ruthenium tetroxide (C2/c) ((001) biaxial strain, ε = +1%) was studied in r2SCAN+D3(BJ), where its longest distance from O to its first shell of neighbours equals 1.689 Å and its strain normal to the (001) plane equals -0.487 %.

Within HSE06, the indium gallium aluminum nitride In₃GaAl₂N₆ (P1) is found to have a calculated band gap of 1.9 eV.

Ca4As2ClI (R-3m) (R-3m order with 40% unlike pairs) was studied in MGGAC, where its calculated band gap equals 2.1 eV.

the Co-Pd compound CoPd₇ (Fm-3m) was studied in HSE06, where its formation energy equals -0.2 eV per atom.

Within r2SCAN+rVV10, BaFeS2O8 (P-3m1) (+1.5% uniaxial strain along [0001], other dimensions held) is found to have a net magnetic moment of 0.3 μB per atom.

the magnesium zirconium lead oxide Mg₂ZrPbO₆ (R3) (in the unit cell of Mg₂ZrSnO₆) was studied in r²SCAN, where its elastic constant C33 equals 236.4 GPa, its elastic constant C44 equals 87.11 GPa, its Poisson's ratio (Hill average) equals 0.291, its longitudinal speed of sound in a polycrystal equals 6.593 km/s, its transverse speed of sound in a polycrystal equals 3.579 km/s and its elastic Debye temperature equals 529.4 K.

As measured, La2O3 (C-form, Ia-3) has an optical gap of 5.6 eV (film, onset of strong absorption, UV absorption edge). Within HSE06, hexagonal lanthanum oxide (P-3m1) (+1.2% shear deformation between [0001] and [1-100]) is found to have a calculated smallest direct gap of 5.434 eV, an energy relative to the unstrained cell of 0.492 meV/atom and a shear stress of 0.769 GPa.

Hf2ZrTiO8 (P-42m) was studied in PBEsol, where its static dielectric constant equals 31.

O1 Se3 Te1 (P1) (+4.5% uniaxial strain parallel to [010]) was studied in r²SCAN (remark: doubtful: the cells may differ in a second way, such as a distortion that only some of them made, so their differences needn't come from the stated change), where its volume equals 28 Å³ per atom.

the strontium indium germanide Sr₂In₆Ge (P-3m1) was studied in r²SCAN, where its bulk modulus equals 42 GPa.

TaVS4 (C2/m) was studied in LDA (remark: doubtful: it includes the strain energy of another functional's geometry), where its formation energy equals -1.3 eV per atom.

the Co-Pd-In compound CoPd₄In₃ (P2/m) (+1.6% biaxial strain parallel to (001), zero out-of-plane strain) was studied in HSE12, where its density of states within about 0.4 eV of the Fermi level equals 0.256 states/eV per atom and its largest spin moment on one atom equals 2.014 μB.

the Ag-Ir compound Ag₂Ir₅ (I4/mmm) was studied in PET-OMat-S (machine-learned potential), where its volume equals 15 Å³ per atom.

Within GLLB-SC, ordered SiS₀.₅Se₁.₅ (C2/m) (C2/m ordering, 50% unlike pairs) is found to have a hole mass (harmonic mean over directions) of 1.817 m_e.

the magnesium vanadium oxide MgV₂O₅ (Cmcm) (+1.2% uniaxial strain parallel to [001]) was studied in r²SCAN (remark: doubtful), where its mean electron effective mass equals 2.63 electron masses.

the Mo-Ir-Co compound Mo₂IrCo₅ (Amm2) was studied in SCAN (remark: doubtful: it includes the strain energy of another functional's geometry), where its formation energy equals 0.0 eV per atom.